LAK on r2SCAN geometries gives a Ga atom (bonded to 4 O at 1.84 to 1.88 Å) in a-GaZnO (Ga:Zn = 2:1) (quenched structure 1, no defects) (remark: such values missed their lab check; a learned potential made the glass) a quadrupole interaction constant C_Q of the ⁷¹Ga nucleus of -5.9 MHz.

HSE06 on r2SCAN geometries predicts that a Ga atom (neighbours O at 1.86, 1.87, 1.88 and 1.88 Å; nearest metal Ga at 2.68 Å; 2.51 Å from the defect) at an O vacancy (charge +2; the missing O was bonded to 2 Ga and 1 Zn; nearest metals Ga at 2.5 Å, Ga at 2.9 Å, Zn at 3.0 Å, Ga at 3.6 Å and In at 3.8 Å) in reduced-density amorphous InGaZnO$_4$ (ρ = 4.75 g cm⁻³) (remark: such values missed their lab check; a learned potential made the glass) has a quadrupole interaction constant C_Q of the ⁷¹Ga nucleus of 48.8 MHz and an electric-field-gradient (EFG) asymmetry η of 0.12.

HSE06 on r2SCAN geometries gives a Ga atom (bonded to 4 O; 2.68 Å from the defect) at interstitial H (charge -1; as a hydroxyl; nearest metals Ga at 2.4 Å, Zn at 2.4 Å, Ga at 2.7 Å, Ga at 2.8 Å and Ga at 2.8 Å) in a-GaZnO (Ga:Zn = 1:1) (remark: such values missed their lab check; a learned potential made the glass; metals trap two of the electrons, and in HSE06 such forms are almost never as stable as charge +1; includes a lasting rearrangement of the glass) a quadrupole interaction constant C_Q of the ⁷¹Ga nucleus of 7.5 MHz.

r2SCAN gives a Ga atom (bonded to 4 O; 3.93 Å from the defect) at interstitial H (charge +1; as a hydroxyl; nearest metals In at 2.5 Å, Zn at 2.5 Å, Zn at 2.5 Å, Ga at 2.9 Å and In at 3.2 Å) in a-In–Ga–Zn–O with cation ratio In:Ga:Zn = 1:1:2 (remark: such values missed their lab check; a learned potential made the glass) a quadrupole interaction constant C_Q of the ⁷¹Ga nucleus of 12.8 MHz and an electric-field-gradient (EFG) asymmetry η of 0.74.

r2SCAN predicts that a Ga atom (bonded to 4 O; 3.74 Å from the defect) at an O vacancy (charge +2; the missing O was bonded to 1 Ga and 3 Zn; nearest metals Zn at 2.1 Å, Zn at 2.2 Å, Zn at 2.3 Å, Ga at 2.4 Å and Zn at 3.5 Å) in amorphous Ga-Zn oxide (Ga:Zn = 1:5) (remark: such values missed their lab check; a learned potential made the glass; includes a lasting rearrangement of the glass) has a quadrupole interaction constant C_Q of the ⁷¹Ga nucleus of 20.2 MHz and an electric-field-gradient (EFG) asymmetry η of 0.32.

r2SCAN gives a Ga atom (bonded to 4 O; 4.00 Å from the defect) at an O vacancy (charge +2; the missing O was bonded to 4 In; nearest metals In at 2.4 Å, In at 2.5 Å, In at 2.6 Å, In at 3.1 Å and In at 3.2 Å) in a-InGaO (In:Ga = 3:1) (remark: such values missed their lab check; a learned potential made the glass; includes a lasting rearrangement of the glass) a quadrupole interaction constant C_Q of the ⁷¹Ga nucleus of -13.1 MHz and an electric-field-gradient (EFG) asymmetry η of 0.51.

r2SCAN predicts that a Ga atom (bonded to 5 O at 1.81 to 2.30 Å) (the higher in coupling of 2 such) in amorphous Ga$_2$O$_3$ (quenched structure 1, no defects) (remark: such values missed their lab check; a learned potential made the glass) has a quadrupole interaction constant C_Q of the ⁷¹Ga nucleus of 17.4 MHz and an electric-field-gradient (EFG) asymmetry η of 0.11.

HSE06 on r2SCAN geometries predicts that a Ga atom (bonded to 4 O; 2.88 Å from the defect) at interstitial H (charge -1; as H on metal; nearest metals Zn at 1.8 Å, In at 1.8 Å, In at 2.8 Å, Ga at 2.9 Å and In at 3.0 Å) in a-In–Ga–Zn–O with cation ratio In:Ga:Zn = 4:1:1 (remark: such values missed their lab check; a learned potential made the glass; usually not the lowest form at this charge) has a quadrupole interaction constant C_Q of the ⁷¹Ga nucleus of 15.1 MHz.

r2SCAN gives a Ga atom (bonded to 4 O at 1.79 to 1.91 Å) (the lower in coupling of 2 such) in amorphous In-Ga-Zn oxide (In:Ga:Zn = 1:2:1) (defect-free, quenched sample 4) (remark: such values missed their lab check; a learned potential made the glass; the sign means little, as η is near 1) a quadrupole interaction constant C_Q of the ⁷¹Ga nucleus of -27.9 MHz and an electric-field-gradient (EFG) asymmetry η of 0.91.

r2SCAN gives a Ga atom (bonded to 5 O; 3.54 Å from the defect) at interstitial H (charge -1; as H on metal; nearest metals Ga at 1.6 Å, In at 2.2 Å, Zn at 2.5 Å, In at 3.4 Å and Ga at 3.5 Å) in a-In–Ga–Zn–O with cation ratio In:Ga:Zn = 1:1:4 (remark: such values missed their lab check; a learned potential made the glass; usually not the lowest form at this charge; includes a lasting rearrangement of the glass) a quadrupole interaction constant C_Q of the ⁷¹Ga nucleus of 15.2 MHz and an electric-field-gradient (EFG) asymmetry η of 0.55.

LAK on r2SCAN geometries predicts that a Ga atom (bonded to 4 O; 2.42 Å from the defect) at interstitial H (charge +1; as a hydroxyl; nearest metals Ga at 2.4 Å, In at 2.7 Å, In at 2.7 Å, Ga at 3.0 Å and Zn at 3.3 Å) in amorphous In-Ga-Zn oxide (In:Ga:Zn = 1:3:2) (remark: such values missed their lab check; a learned potential made the glass) has a quadrupole interaction constant C_Q of the ⁷¹Ga nucleus of -20.5 MHz.

r2SCAN gives a Ga atom (bonded to 5 O; 3.68 Å from the defect) at interstitial H (charge -1; as a hydroxyl; nearest metals Ga at 2.5 Å, In at 2.6 Å, Ga at 2.8 Å, In at 3.2 Å and In at 3.3 Å) in a-InGaO (In:Ga = 1:1) (remark: such values missed their lab check; a learned potential made the glass; metals trap two of the electrons, and in HSE06 such forms are almost never as stable as charge +1) a quadrupole interaction constant C_Q of the ⁷¹Ga nucleus of 16.7 MHz and an electric-field-gradient (EFG) asymmetry η of 0.16.

r2SCAN gives a Ga atom (bonded to 6 O at 1.90 to 2.14 Å) in a-InGaO (In:Ga = 2:1) (quenched structure 2, no defects) (remark: such values missed their lab check; a learned potential made the glass) a quadrupole interaction constant C_Q of the ⁷¹Ga nucleus of 23.2 MHz and an electric-field-gradient (EFG) asymmetry η of 0.74.

HSE06 on r2SCAN geometries gives a Ga atom (bonded to 4 O; 3.17 Å from the defect) at interstitial H (charge +1; as a hydroxyl; nearest metals Ga at 2.4 Å, Zn at 2.4 Å, Ga at 2.6 Å, Ga at 3.1 Å and Ga at 3.2 Å) in a-GaZnO (Ga:Zn = 5:1) (remark: such values missed their lab check; a learned potential made the glass) a quadrupole interaction constant C_Q of the ⁷¹Ga nucleus of -24.0 MHz.

LAK on r2SCAN geometries predicts that a Ga atom (with a share of the trapped electrons; neighbours O at 1.82, 1.90 and 1.92 Å; nearest metal Ga at 2.36 Å; 2.64 Å from the defect) at an O vacancy (charge 0; the missing O was bonded to 1 Ga and 3 Zn; nearest metals Zn at 2.1 Å, Zn at 2.1 Å, Zn at 2.5 Å, Ga at 2.6 Å and Ga at 3.1 Å) in a-In–Ga–Zn–O with cation ratio In:Ga:Zn = 1:3:6 (remark: such values missed their lab check; a learned potential made the glass; the sign means little, as η is near 1) has a quadrupole interaction constant C_Q of the ⁷¹Ga nucleus of -23.0 MHz and an electric-field-gradient (EFG) asymmetry η of 0.92.

r2SCAN gives a Ga atom (bonded to 4 O; 3.40 Å from the defect) at interstitial H (charge +1; as a hydroxyl; nearest metals Ga at 2.6 Å, In at 2.6 Å, In at 2.6 Å, In at 3.0 Å and Zn at 3.2 Å) in a-In–Ga–Zn–O with cation ratio In:Ga:Zn = 3:1:1 (remark: such values missed their lab check; a learned potential made the glass) a quadrupole interaction constant C_Q of the ⁷¹Ga nucleus of 25.4 MHz and an electric-field-gradient (EFG) asymmetry η of 0.62.

LAK on r2SCAN geometries predicts that a Ga atom (bonded to 5 O at 1.80 to 2.20 Å) in a-In–Ga–Zn–O with cation ratio In:Ga:Zn = 2:1:2 (quenched structure 2, no defects) (remark: such values missed their lab check; a learned potential made the glass; the sign means little, as η is near 1) has a quadrupole interaction constant C_Q of the ⁷¹Ga nucleus of 27.5 MHz.

r2SCAN predicts that a Ga atom (bonded to 4 O at 1.79 to 1.94 Å) in a-In–Ga–Zn–O with cation ratio In:Ga:Zn = 4:2:3 (quenched structure 5, no defects) (remark: such values missed their lab check; a learned potential made the glass) has a quadrupole interaction constant C_Q of the ⁷¹Ga nucleus of -23.4 MHz and an electric-field-gradient (EFG) asymmetry η of 0.87.

HSE06 on r2SCAN geometries gives a Ga atom (bonded to 6 O at 1.87 to 2.28 Å) in a-In–Ga–Zn–O with cation ratio In:Ga:Zn = 1:4:1 (quenched structure 2, no defects) (remark: such values missed their lab check; a learned potential made the glass; the sign means little, as η is near 1) a quadrupole interaction constant C_Q of the ⁷¹Ga nucleus of 14.5 MHz.

r2SCAN gives a Ga atom (bonded to 4 O at 1.82 to 1.87 Å) (the lower in coupling of 2 such) in a-In–Ga–Zn–O with cation ratio In:Ga:Zn = 3:1:2 (quenched structure 1, no defects) (remark: such values missed their lab check; a learned potential made the glass) a quadrupole interaction constant C_Q of the ⁷¹Ga nucleus of 10.2 MHz and an electric-field-gradient (EFG) asymmetry η of 0.69.